When a (0001) slab of quartz-type GeO2 (film thickness 5.8 Å) is calculated with DFT (PBE), the avg. NN distance r_NN is 1.711 Å, the slab thickness between the outermost nuclei is 5.109 Å and the minimum distance between any two atoms is 1.639 Å.

We ran DFT (PBE) on a (0001) slab of trigonal Te [P3_221, #154] (film thickness 21.9 Å) and found that its avg. NN distance r_NN is 2.868 Å, its slab thickness between the outermost nuclei is 18.85 Å and its minimum distance between any two atoms is 2.772 Å.

We ran DFT (r2SCAN) on a (110) slab of chalcopyrite AgGaSe2 (film thickness 8.4 Å) and found that its avg. NN distance r_NN is 2.426 Å, its slab thickness between the outermost nuclei is 7.499 Å and its minimum distance between any two atoms is 2.299 Å.

When the (100) surface of TaNiAl2 [I-4m2] (5.7 Å film) is calculated with DFT (PBE), the avg. NN distance r_NN is 2.613 Å, the slab thickness between the outermost nuclei is 4.011 Å and the minimum distance between any two atoms is 2.558 Å.

When the (100) surface of GaAl4As5 [Imm2] (4.0 Å film) is calculated with DFT (PBEsol), the avg. NN distance r_NN is 2.402 Å, the slab thickness between the outermost nuclei is 2.503 Å and the minimum distance between any two atoms is 2.400 Å.

When a (110) slab of D03-ordered Fe3Al (film thickness 8.1 Å) is calculated with DFT (PBE), the avg. NN distance r_NN is 2.456 Å, the slab thickness between the outermost nuclei is 6.528 Å and the minimum distance between any two atoms is 2.407 Å.

When the (100) surface of In [I4/mmm] (13.4 Å film) is calculated with DFT (PBEsol), the avg. NN distance r_NN is 3.231 Å, the slab thickness between the outermost nuclei is 11.59 Å and the minimum distance between any two atoms is 3.226 Å.

We ran DFT (LDA) on a (010) slab of InSb [Pmmn, #59] (film thickness 11.7 Å) and found that its avg. NN distance r_NN is 3.001 Å, its slab thickness between the outermost nuclei is 9.327 Å and its minimum distance between any two atoms is 2.991 Å.

We ran DFT (PBEsol) on a (11-20) slab of TiAl [P-6m2, #187] (film thickness 5.7 Å) and found that its avg. NN distance r_NN is 2.684 Å, its slab thickness between the outermost nuclei is 4.140 Å and its minimum distance between any two atoms is 2.646 Å.

When a (110) slab of VTaC2 [P4/mmm, #123] (film thickness 8.6 Å) is calculated with DFT (PBEsol), the avg. NN distance r_NN is 2.061 Å, the slab thickness between the outermost nuclei is 6.580 Å and the minimum distance between any two atoms is 1.929 Å.

We ran DFT (r2SCAN) on a (110) slab of CdSiBi2 [I-42d, #122] (film thickness 6.9 Å) and found that its avg. NN distance r_NN is 2.711 Å, its slab thickness between the outermost nuclei is 5.590 Å and its minimum distance between any two atoms is 2.603 Å.

We ran DFT (PBEsol) on a (0001) slab of C40 TaSi2 [P6_422, #181] (film thickness 10.9 Å) and found that its avg. NN distance r_NN is 2.575 Å, its slab thickness between the outermost nuclei is 8.923 Å and its minimum distance between any two atoms is 2.525 Å.